formula	space group	system	theory	remark	fault energy per unit area [mJ/m²]
aluminum nitride	P6_3mc, #186	(0001) intrinsic stacking fault with ...ABABCBCB... stacking, n-type, carrier concentration 2×10²⁰ cm⁻³	PBEsol on r²SCAN geometries	not checked against measurements	84.9
silicon carbide	P6_3mc, #186	3SSF(9,3) stacking fault on the (0001) basal plane, 6H polytype, Zhdanov symbol read in the direction of the Si-terminated face	LDA on r²SCAN geometries	not checked against measurements	27.2
carbon	Fd-3m, #227	coherent (111) twin boundary, n-type, carrier concentration 2×10²⁰ cm⁻³	r2SCAN	not checked against measurements	129
aluminum antimonide	F-43m, #216	coherent (111) twin boundary, rotational twin, 3% out-of-plane tensile strain, constant-stress energetics (work against the stress included)	LDA on r²SCAN geometries	not checked against measurements	6.7
Ag	Fm-3m	coherent twin boundary on (111), under 3% tensile strain along the plane's normal, counting the work against that constant stress	r2SCAN	not checked against measurements	5.7
zinc telluride	F-43m, #216	coherent (111) twin boundary, rotational twin, n-type, carrier concentration 10×10^20 cm^-3	LDA on r²SCAN geometries	not checked against measurements	6.0
indium arsenide	F-43m, #216	intrinsic stacking fault (ISF) on (111), 2% in-plane biaxial compression	r2SCAN	not checked against measurements	23.2